Co2Pt, film with its surfaces parallel to the (110) planes, parent-cubic {100} orientation, thickness of about 7 Å, with replacement of the outermost cobalt by nickel by r2SCAN meta-GGA -> net magnetization 1.04 μ_B/atom
tetragonal Hf4NiSi in No. 97, point defect V_Hf⁰, 24-atom host supercell, chemical potentials taken from the elemental phases by HSE06 hybrid DFT (remark: doubtful: it includes the strain energy of another functional's geometry) -> energy of formation 3.25 eV
Ba2AuSe in Cmcm by DFT (PBEsol) (remark: without LO-TO splitting) -> highest Γ-point phonon frequency 130 1/cm
AuZn2Ga, film with its surfaces parallel to the (110) planes, thickness ≈ 7 Å, Ag substituted for the outermost Au by HSE06 hybrid DFT -> E_vac − EF 4.43 eV
La3FeAl3Si2 in P-62m, (10-10) surface, 12.2 Å film by PET-OMat-S (machine-learned potential) -> surface energy σ 0.92 J/m^2
monoclinic In2Ga4Te5Se in No. 8 by mTASK -> directionally averaged hole effective mass (harmonic mean) 0.456 m_0
orthorhombic Y7Pd2Se2 in No. 44, (010) slab, 15.2 Å thick by DFT (PBEsol) -> density of electronic states g(E) within roughly 0.2 eV on either side of the Fermi level 1.089 states/eV per atom
NiAs-type scandium monotelluride, point defect In_Sc, 1-in-18 replacement by DFT (PBEsol) -> ΔE_sub 2.34 eV
cubic BaFeO3 in No. 221, point defect B_O, 1-in-24 replacement by DFT (PBEsol) (remark: doubtful) -> ΔE_sub -0.12 eV
trigonal MgZn2F6 in No. 162 by SevenNet-0 (machine-learned potential) -> V/N 11.7 Å³/atom
monoclinic Ni5As in No. 12, (110) slab, 12.2 Å thick by DFT (PBEsol) -> E_vac − EF 5.04 eV
monoclinic FeBi2HfO6 in No. 14 by DFT (PBEsol) -> enthalpy of formation -1.80 eV/atom
Ruddlesden-Popper distrontium titanate in No. 139, (001) slab, 12.5 Å thick by DFT (PBEsol) -> nearest-neighbor distance averaged over all atoms 2.121 angstrom, film thickness (nucleus to nucleus) 10.21 angstrom, shortest interatomic distance 1.938 angstrom
CrPd4, film with its surfaces parallel to the (001) planes, thickness ≈ 8 Å, V substituted for the outermost Cr by r2SCAN meta-GGA (remark: doubtful) -> E_vac − EF 4.83 eV
monoclinic Ge2Si in No. 10, (100) slab, H-passivated thin film, t = 10.3 Å by GLLB-SC -> calculated band gap 1.92 eV
Ge8SSe2Te5 in Pm, Sn substituting for Ge (site 8 of 8), 1 in 16 by HSE12s -> calculated largest gap near EF 0.457 eV, calculated electronic gap between occupied and empty levels 0.457 eV
trigonal SnPt3Se8 in No. 164, point defect V_Pt⁰ (site 2 of 2), 36-atom host supercell, chemical potentials taken from the elemental phases by SCAN+rVV10 (remark: doubtful: it includes the strain energy of another functional's geometry) -> energy of formation 3.64 eV
tetragonal sodium tetrathiotantalate in No. 121, (100) slab, 15.4 Å thick by HISS -> ionization energy 6.47 eV
hexagonal perovskite barium nickel trioxide, point defect Pd_Ni, 1-in-6 replacement by M06-SX -> calculated largest gap near EF 3.677 eV, calculated electronic gap between occupied and empty levels 3.677 eV
monoclinic ZrPbO4 in No. 15 by r2SCAN meta-GGA -> a-axis length 7.365 angstrom, lattice parameter b 10.76 angstrom, c-axis lattice parameter 5.208 angstrom
β-strontium disilicide in No. 141, point defect Ba_Sr, 1-in-10 replacement by HSE06 hybrid DFT -> ΔE_sub 0.11 eV
monoclinic NaLiZnSe2 in No. 12, (110) slab, 3.8 Å thick by r2SCAN meta-GGA -> EA 2.27 eV
tetragonal Nb4ZnSi in No. 124, (101) slab, 3.9 Å thick by DFT (PBEsol) -> calculated band gap 0.00 eV
tetragonal Ca6YSe8 in No. 139 by r2SCAN meta-GGA -> a-axis length 8.364 angstrom, c-axis lattice parameter 11.83 angstrom
Heusler Ni2CuSb by DFT-LDA -> density of electronic states g(E) within roughly 0.4 eV on either side of the Fermi level 0.523 states/eV per atom
Mg3ScPt12 in P4/mmm, neutral Sc-on-Mg antisite (site 1 of 2), 32-atom cell, from the pure elements by PET-MAD-S 1.6 (machine-learned potential) -> energy of formation -2.14 eV
TiMo4 in R-3m, (0001) surface, 4.5 Å film by DFT-LDA -> density of electronic states g(E) within roughly 0.2 eV on either side of the Fermi level 1.377 states/eV per atom
TiTa3Mo4 in P4/mmm, neutral Ta vacancy (site 2 of 3), 32-atom cell by r2SCAN meta-GGA -> mean radial displacement of the defect's first coordination shell (positive outward) -0.115 angstrom, greatest distance moved by any host atom 0.116 angstrom
tetragonal BaRh4Sn6 in No. 121 by PET-OMAD-S (machine-learned potential) -> enthalpy of formation -0.58 eV/atom
rhombohedral AuAlS2 in No. 166, (10-10) slab, 10.2 Å thick by r2SCAN meta-GGA -> surface energy σ 1.14 J/m^2
monoclinic lead(II) selenate, (001) slab, 3.5 Å thick by HISS+SOC -> EA 3.23 eV
SrZn4O5 in C2/m by r2SCAN meta-GGA -> electron effective mass 0.25 m_0